Simulation summary

tetragonal Cs4TlCl5(110) surface (space group I4, No. 79), 15.1-Å-thick slab
functional: PBEsol
E_surf: 0.2 J/m^2

monoclinic Na3VBr6(100) surface (space group C2, No. 5), 10.1-Å-thick slab
functional: r²SCAN+D3(BJ)
remark: doubtful: it includes the strain energy of another functional's geometry
E_surf: 0.3 J/m^2